S$_{4}$Se$_{3}$Zn$_{7}$ [#160] / PET-OMat-S (machine-learned potential) (remark: without LO-TO splitting) / top zone-centre optical mode 320 cm-1
SnS [Cmc21], at 1 GPa / r²SCAN+rVV10 / distance from Sn to its farthest first-shell neighbor 2.662 Å / volume change -3.218 %